{"compound": "Hf4Mn", "space_group": "I4/m", "method": "OFR2", "density of states N(E) averaged over approximately EF ± 0.2 eV [states/eV per atom]": 0.901}
{"compound": "intermetallic BaIr2Tl5", "space_group": "Immm", "system": "P = 4.5 GPa", "method": "TM", "density of states N(E) averaged over approximately EF ± 0.2 eV [states/eV per atom]": 0.449}
{"compound": "trigonal BaSi2", "space_group": "P-3m1", "system": "uniaxial strain ∥ [1-100]: -3%", "method": "PBEsol", "density of states N(E) averaged over approximately EF ± 0.2 eV [states/eV per atom]": 0.350, "Fermi-surface average of vF [10⁵ m/s]": 5.918, "strain energy Es [meV/atom]": 6.584, "uniaxial stress σ (positive in tension) [GPa]": -2.750}
{"compound": "intermetallic Pt3Ni4", "space_group": "R3", "method": "r2SCAN", "density of states N(E) averaged over approximately EF ± 0.2 eV [states/eV per atom]": 1.080, "degree of spin polarisation around EF [%]": -72.37, "largest on-site spin moment [Bohr magnetons]": 0.907}
{"compound": "ZrSe3", "space_group": "Cmcm", "method": "GFN1-xTB (tight binding)", "density of states N(E) averaged over approximately EF ± 0.2 eV [states/eV per atom]": 0.066}
{"compound": "chromium sulfide (CrS)", "space_group": "P63/mmc", "experiment": "CrS (monoclinic, C2/c): ordered moment 3.4 μB (for Cr, neutron diffraction)", "method": "r2SCAN", "density of states N(E) averaged over approximately EF ± 0.2 eV [states/eV per atom]": 0.911, "Fermi-surface average of vF [10⁵ m/s]": 2.759, "largest on-site spin moment [Bohr magnetons]": 3.217, "orbital contribution to the magnetic moment of the most magnetic element [Bohr magnetons]": -0.019}
{"compound": "intermetallic Ti2TaMoRh2", "space_group": "P4mm", "system": "keeping the Ti2TaMoCu2 lattice", "method": "HSE06", "density of states N(E) averaged over approximately EF ± 0.2 eV [states/eV per atom]": 0.653}
{"compound": "Ba2Zn2GeSn", "space_group": "P-6m2", "system": "uniaxial strain ∥ [0001]: -3%", "method": "HSE06", "density of states N(E) averaged over approximately EF ± 0.2 eV [states/eV per atom]": 0.116}
{"compound": "mercury technetium fluoride (HgTcF6)", "space_group": "C2/m", "system": "shear strain of +2.25% between the [001] and [010] directions", "method": "LDA", "remark": "doubtful: the average over energy may be far from the value at the Fermi level itself, and can even change the other way", "density of states N(E) averaged over approximately EF ± 0.2 eV [states/eV per atom]": 1.507}
{"compound": "Eu2Zn2SiGe", "space_group": "P-6m2", "method": "PBEsol", "remark": "doubtful: the average over energy may be far from the value at the Fermi level itself, and can even change the other way", "density of states N(E) averaged over approximately EF ± 0.2 eV [states/eV per atom]": 1.697}
{"compound": "silver copper chloride (AgCuCl6)", "space_group": "R-3", "method": "PBEsol", "density of states N(E) averaged over approximately EF ± 0.2 eV [states/eV per atom]": 0.783}
{"compound": "tin zirconium oxide (Sn2Zr2O)", "space_group": "P4/mmm", "method": "SCAN", "density of states N(E) averaged over approximately EF ± 0.2 eV [states/eV per atom]": 0.657}
{"compound": "intermetallic Ir3Au5", "space_group": "P4/mmm", "method": "r2SCAN-L", "density of states N(E) averaged over approximately EF ± 0.2 eV [states/eV per atom]": 1.294}
{"compound": "Cu2HgSnSTe3", "space_group": "Cm", "system": "uniaxial strain ∥ [010]: +3%", "method": "BEEF-vdW", "density of states N(E) averaged over approximately EF ± 0.2 eV [states/eV per atom]": 0.061}
{"compound": "molybdenum chromium germanide (MoCr2Ge)", "space_group": "Ama2", "system": "P = 6 GPa", "method": "rMS-RPBEl", "density of states N(E) averaged over approximately EF ± 0.2 eV [states/eV per atom]": 0.657}
{"compound": "In4STe5", "space_group": "C2/m", "method": "r2SCAN", "remark": "doubtful: this method may have relaxed the cell to another structure than the given one", "density of states N(E) averaged over approximately EF ± 0.2 eV [states/eV per atom]": 0.254}
{"compound": "MgCu2-type ScNi2", "system": "uniaxial strain ∥ [001]: -1%", "method": "PBEsol", "density of states N(E) averaged over approximately EF ± 0.2 eV [states/eV per atom]": 0.718, "strain energy Es [meV/atom]": 0.570, "uniaxial stress σ (positive in tension) [GPa]": -1.408}
{"compound": "ScTaMoIr", "space_group": "F-43m", "system": "on the lattice of TiTaMoIr", "method": "LDA", "density of states N(E) averaged over approximately EF ± 0.2 eV [states/eV per atom]": 0.899, "Fermi-surface average of vF [10⁵ m/s]": 3.448}
{"compound": "Cl", "space_group": "I4/mmm", "method": "HSE06", "density of states N(E) averaged over approximately EF ± 0.2 eV [states/eV per atom]": 0.362, "Fermi-surface average of vF [10⁵ m/s]": 13.71}
{"compound": "manganese zinc indium nitride (MnZn2InN)", "space_group": "P4/mmm", "system": "keeping the MnCo2InN lattice", "method": "BLYP", "density of states N(E) averaged over approximately EF ± 0.2 eV [states/eV per atom]": 0.478, "degree of spin polarisation around EF [%]": -35.94, "largest on-site spin moment [Bohr magnetons]": 2.149}
{"compound": "bcc Sr", "system": "biaxial ε∥ = +0.75%, (111) plane", "method": "WC", "density of states N(E) averaged over approximately EF ± 0.2 eV [states/eV per atom]": 1.452, "Fermi-surface average of vF [10⁵ m/s]": 2.560}
{"compound": "Ru", "space_group": "Pm-3n", "method": "HSE06", "density of states N(E) averaged over approximately EF ± 0.2 eV [states/eV per atom]": 0.707}
{"compound": "cadmium oxide (CdO)", "space_group": "Fm-3m", "system": "biaxial ε∥ = -1%, (001) plane", "method": "rev-vdW-DF2", "density of states N(E) averaged over approximately EF ± 0.2 eV [states/eV per atom]": 0.201, "Fermi-surface average of vF [10⁵ m/s]": 2.181, "strain energy Es [meV/atom]": 1.835, "average in-plane normal stress (+ tensile, − compressive) [GPa]": -2.102}
{"compound": "intermetallic NbMoCu3Al3", "space_group": "Pmm2", "system": "uniaxial strain ∥ [001]: +2.4%", "method": "r2SCAN", "density of states N(E) averaged over approximately EF ± 0.2 eV [states/eV per atom]": 0.545, "strain energy Es [meV/atom]": 2.491, "uniaxial stress σ (positive in tension) [GPa]": 2.339}
{"compound": "chromium germanide (Cr7Ge)", "space_group": "Pm-3", "system": "biaxial ε∥ = +2%, (111) plane", "method": "HSE06", "density of states N(E) averaged over approximately EF ± 0.2 eV [states/eV per atom]": 0.477, "strain energy Es [meV/atom]": 8.738, "average in-plane normal stress (+ tensile, − compressive) [GPa]": 6.010}
{"compound": "intermetallic MnCuNi2Al4", "space_group": "P4/mmm", "method": "r2SCAN", "density of states N(E) averaged over approximately EF ± 0.2 eV [states/eV per atom]": 0.317, "degree of spin polarisation around EF [%]": 1.72, "largest on-site spin moment [Bohr magnetons]": 2.990}
{"compound": "calcium cobalt aluminum oxide (Ca2CoAlO6)", "space_group": "C2/m", "method": "r2SCAN", "density of states N(E) averaged over approximately EF ± 0.2 eV [states/eV per atom]": 0.389, "degree of spin polarisation around EF [%]": -99.82, "largest on-site spin moment [Bohr magnetons]": 1.144}
{"compound": "LaMnSiN", "space_group": "P4/nmm", "system": "uniaxial strain ∥ [001]: -3.6%", "method": "HSE06", "density of states N(E) averaged over approximately EF ± 0.2 eV [states/eV per atom]": 0.234, "degree of spin polarisation around EF [%]": 25.75, "largest on-site spin moment [Bohr magnetons]": 3.057}
{"compound": "Sr4AuZn3", "space_group": "Pmm2", "system": "-2% biaxial strain in the (001) plane", "method": "vdW-DF-C09", "density of states N(E) averaged over approximately EF ± 0.2 eV [states/eV per atom]": 0.711, "average in-plane normal stress (+ tensile, − compressive) [GPa]": -1.185}
{"compound": "intermetallic Sc2Zn", "space_group": "I4/mmm", "method": "LDA", "density of states N(E) averaged over approximately EF ± 0.2 eV [states/eV per atom]": 1.433, "Fermi-surface average of vF [10⁵ m/s]": 1.802}
{"compound": "ZnPd3", "space_group": "P63/mmc", "method": "HSE06", "density of states N(E) averaged over approximately EF ± 0.2 eV [states/eV per atom]": 0.657, "C11 [GPa]": 105.8, "C12 [GPa]": 238.4, "C13 [GPa]": 112.2, "C33 [GPa]": 251.5, "C44 [GPa]": 18.87}
{"compound": "Ta3Mo5", "space_group": "Imm2", "method": "HISS", "density of states N(E) averaged over approximately EF ± 0.2 eV [states/eV per atom]": 0.396}